Calculated properties

Calculations on a neutral N-on-Ag antisite in Mn3AgN (P-4m2) (30-atom cell, from the pure elements) with DFT-PBEsol yield an E$_{form}$ of 0.14 eV.
Calculations on CaMgAgAu4 (I-4m2) with PET-OMAD-S (machine-learned potential) yield a Θ$_{D}$ (elastic) of 195.4 K.
With DFT-HSE06, we obtain for $\mathrm{Li_{i}}$ (q = 0) in Pb$_{6}$SSe$_{4}$Te (P1) (36-atom simulation cell, with respect to the elemental phases) (remark: doubtful: it includes the strain energy of another functional's geometry) an E$_{form}$ of -0.41 eV.
Calculations on Ni$_{2}$Co$_{2}$Fe(11$\bar{2}$0) (R3m) (3.7 Å thin film) with DFT-r2SCAN (remark: doubtful) yield a degree of spin polarisation around E$_{F}$ of -63.01 %.
Calculations on Sr2ScNbO6 (P21/c) with DFT-HSE06 yield a cell volume per atom of 13.0 Å³ per atom.
Calculations on Y$_{3}$Se$_{2}$(10$\bar{1}$0) (R$\bar{3}$c) (7.9 Å thin film) with DFT-PBEsol yield a WF of 3.13 eV.
Calculations on In$_{2}$PdIrMg$_{4}$(11$\bar{2}$0) (P$\bar{6}$m2) (11.5 Å thin film) with DFT-r2SCAN yield a mean nearest-neighbour (NN) spacing of 2.683 Å, a slab thickness between the outermost nuclei of 9.769 Å and a min. internuclear distance of 2.577 Å.
With DFT-r2SCAN, we obtain for $\mathrm{Vac_{K}}$ (q = 0) in VKCl$_{6}$ (F$\bar{4}$3m) (simulation box of 32 atoms) (remark: doubtful) a total spin magnetic moment of the cell of 1 Bohr magnetons.
With DFT-PBEsol, we obtain for Sc4Pd2AgIn(10-10) surface (#166) (d_slab = 5.5 Å) a density of electronic states g(E) within roughly 0.2 eV on either side of the Fermi level of 0.849 states/eV per atom.
Calculations on $\mathrm{Sb_{Si}}$ in FeCo$_{2}$Si (Fm$\bar{3}$m) (site fraction 1/8) with optPBE-vdW yield a ΔE$_{sub}$ of 2.07 eV.
With HSE06+D3, we obtain for SnZrS$_{4}$ (C2/c) a CBM effective mass of 0.62 mₑ.
With DFT-PBEsol, we obtain for Pb substituting for Ag (site 1 of 2) in CoAg (P3m1) (1 in 18) (remark: doubtful) a total spin magnetic moment of the cell of 29.86 Bohr magnetons.